Compound & Symmetry & System & Functional & Result \\
\hline
AlPtCoTi & P4mm & - & MACE-MPA-0 (machine-learned potential) & elastic constant C44 82.85 GPa; Poisson's ratio (Hill average) 0.388 \\
AlGaB2As4 & P-42m & on the lattice of AlGaB2P4 & PBE0@PBE & theoretical band gap 1.6 eV \\